Simulation summary

PBEsol predicts that the (001) surface of Au6Ag5Ge (Immm) (6.1 Å film) has a surface energy of 1.18 J/m².
HSE06 gives the (110) surface plane of MnIrCoAl (F-43m) (4.1 Å film) (remark: doubtful: it includes the strain energy of another functional's geometry) a surface energy of 2.08 J/m².
r2SCAN gives the (110) surface of HfPd2In (P4/mmm) (7.1 Å film) a surface energy of 1.19 J/m².
PBEsol gives the (010) surface plane of Pb5Sn2S7 (P-1) (13.0 Å film) a surface energy of 0.29 J/m².